Computed values

HgSb₂S₂Cl₂ (C2/m, no. 12)
functional: PBEsol
density: 5.211 g/cm³
mean nearest-neighbour distance: 2.702 angstrom
cell parameter a: 13.91 angstrom
length of lattice vector b: 3.837 angstrom
c-axis lattice parameter: 7.310 angstrom
β (conventional cell): 108.9 degrees